| Crystal | Case | Theory | Remark | Result |
|---|---|---|---|---|
| non-crystalline InGaZnO4 | O atom (bonded to 1 In, 1 Ga and 1 Zn; 2.56 Å from the defect) at an O vacancy (charge +2; the missing O was bonded to 2 Ga and 1 Zn; nearest metals Ga at 2.3 Å, Zn at 2.4 Å, Ga at 2.4 Å, Ga at 3.1 Å and In at 3.5 Å) | r²SCAN | such values missed their lab check; a learned potential made the glass | oxygen-17 quadrupolar coupling C_Q 5.25 MHz; electric field gradient asymmetry parameter 0.31 |
| tetragonal (P42/nmc) ZrO2 with Ga on 3.12% of the cation sites and Ta on 3.12% of the cation sites | stress-free, one quasi-random Zr30GaTaO64 cell | GGA-PBEsol | not checked against measurements | pseudocubic lattice parameter, shortest axis 5.061 Å; intermediate pseudo-cubic cell parameter 5.063 Å; largest of the three pseudocubic cell lengths 5.184 Å |
| HN(CH3)2* → N(CH3)2* + H* on Al/Rh-terminated RhAl(110) | - | RPBE//rev-vdW-DF2 | - | activation barrier relative to the adsorbed reactant 1.10 eV; apparent activation energy relative to the gas-phase reactant 0.74 eV |
| GaN(0001) slab with a mixed top termination of 75% Ga–OH and 25% Ga–H2O | Cl atom (in Cl3Hf; bonded to Hf; accepting an H bond from O; one of 3 alike) of the adsorbed product of the step O-H* + HfCl4 → O-HfCl3* + HCl, surface coverage 0.95 nm⁻² | r²SCAN ΔSCF on r²SCAN+rVV10 geometries | not checked against measurements; the slab has an unscreened polarization field; the surface is metastable, as it has a lower form; the product may have lower forms | Cl 2p3/2 binding energy minus that of Cl bonded to Hf in gaseous HfCl4 -2.75 eV; initial-state component of the Cl 2p3/2 binding energy shift with respect to Cl bound to Hf in gaseous HfCl4 -1.68 eV; final-state term of ΔBE(Cl 2p3/2) vs. gas-phase HfCl4 (reference Cl bonded to Hf) -1.07 eV |
| fcc Rh Σ3(112)[1-10] symmetrical tilt grain boundary with S solute | 1 solute atom per 0.71 nm² | GGA-PBEsol | only its sign in r2SCAN was checked against measurements | Rice-Wang change in work of separation per solute atom, solute at its most stable site on either fracture surface (negative if embrittling) -2.41 eV |
| slab model of the monoclinic ZrO2 (-111) surface (P21/c, free-standing, 6 cation layers) | bare, doped with 1 La for Zr and 1 interstitial H per 44 Å² cell, dopants in the outermost cation layer | LDA on r²SCAN+rVV10 geometries | not checked against measurements | energy to dissolve hexagonal La2O3 along with H2O in the host and precipitate monoclinic ZrO2 -1.959 eV per La; change in E_vac(dopant side) − E_vac(far side) due to doping -1.17 eV |
| alpha-MoTe2 | C at an interstitial site | DD-RSH-CAM | - | nearest-neighbor C-Mo distance (charge state +2) 2.01 Å |
| the gas-phase dissociation Zn(allyl)Cl⁺ → ZnCl⁺ + allyl | - | ωB97M-V//ωB97X-D3(BJ) | not checked against measurements | fragmentation energy at 0 K 2.79 eV |
| gas-phase dissociation PHMe → PMe + H | - | B2GP-PLYP-D3(BJ)//ωB97X-D3(BJ) | not checked against measurements | bond cleavage energy at 0 K 3.11 eV |
| C on O's site with added F near the interface of amorphous SiO2 on amorphous InGaZnO4 (model 2) | 4.0 Å into the amorphous InGaZnO4 from interface 1 | HSE06 | one site in one model; shallow levels aren't counted; includes a wider rearrangement of the stack | most stable defect charge state with the Fermi energy at the amorphous InGaZnO4 valence-band edge 3 e; equilibrium charge state at EF = EC in a-InGaZnO4 1 e |
| electron-attachment-induced fragmentation of vapor-phase RuF2Cl2 into RuFCl2⁻ and neutral F | - | PBE0-D3(BJ)//ωB97X-D3(BJ) | not checked against measurements; a ground state's spin is unsure | thermochemical threshold at 0 K -0.25 eV |
| CH2NCHC* → CHNCHC* + H* on Co/Si-terminated CoSi(100) | - | optB88-vdW//rev-vdW-DF2 | the same calculation in rev-vdW-DF2 missed its lab check | activation barrier relative to the adsorbed reactant 0.80 eV |
| the aqueous oxidation of the Ga-As bond of Ga(OH)2(H2O)-AsH2 (a cluster model of GaAs) by Br2 | 3 further explicit waters, etchant at 1 mol/L, multistep oxidation | LC-ωPBE-D3(BJ)/SMD//B3LYP-D4 | this method missed its lab check; includes the metal's uptake of water; the metal may hold too few waters | complexation free energy at 25 °C (reactant complex minus separated reactants) 8.4 kJ/mol; Gibbs energy of the first intermediate relative to the separated reactants (with the bond whole and no new group other than water on the metal after the oxidant has split, 25 °C) -147.2 kJ/mol; Gibbs energy of the second intermediate relative to the separated reactants (with the bond whole and no new group other than water on the metal after the oxidant has split, 25 °C) -170.6 kJ/mol; Gibbs energy of the third transition state relative to the separated reactants (Ga-Br forms, Ga-As breaks and As-Br breaks, 25 °C) -156.3 kJ/mol; ΔG(separated reactants → product complex) at 25 °C -240.8 kJ/mol |
| amorphous In-Ga oxide (In:Ga = 3:1) | Ga atom (bonded to 4 O; 3.74 Å from the defect) at an O vacancy holding one H (charge -1; as H on metal; the missing O was bonded to 3 In and 1 Ga; nearest metals Ga at 1.3 Å, In at 1.7 Å, In at 2.6 Å, In at 2.6 Å and In at 3.7 Å) | r²SCAN | not checked against measurements; a learned potential made the glass; metals trap two of the electrons, and in HSE06 such forms are almost never as stable as charge +1; without the cell's charged background, about 0.2 eV higher per unit of positive charge; with the core hole its sign may differ | initial-state chemical shift of the Ga 1s binding energy from its mean in the defect-free film 0.48 eV; ΔEB(Ga 1s, initial state) with respect to the same site in the defect-free cell 0.21 eV |
| amorphous Ta2O5 surface bearing 4.7 OH groups per nm² | reaction O-H* + MoCl5 → O-MoCl4* + HCl at a full inhibitor layer of acetylacetone (enol) (bound by Hacac + OH* → C5H7O2* + H2O; 3.1 per nm²), supercell area of 1.27 nm² | r²SCAN+rVV10 | one patch of a glass that a learned potential made; the slab has a lower form | Bader charge on the reacting O atom in the transition state -1.12 e; Bader charge on the reacting H atom in the transition state 0.50 e; Bader charge on the reacting Mo atom in the transition state 2.21 e; Bader charge on the reacting Cl atom in the transition state -0.47 e |
| the gas-phase dissociative electron attachment e⁻ + tBuNH2 → NHtBu⁻ + H | parent molecule: tert-butylamine | r²SCAN-D4//ωB97X-D3(BJ) | not checked against measurements | thermochemical threshold at 0 K 3.41 eV |